Formula  Space group  Theory  C33 [GPa]  C44 [GPa]  VRH Poisson's ratio  Longitudinal wave speed c_L in a polycrystal [km s⁻¹]  Polycrystalline transverse sound velocity [km s⁻¹]  Θ_D (elastic) [K]
RhAu8  I4/mmm, no. 139  GGA-PBEsol  201.5  30.86  0.443  3.381  1.082  143.8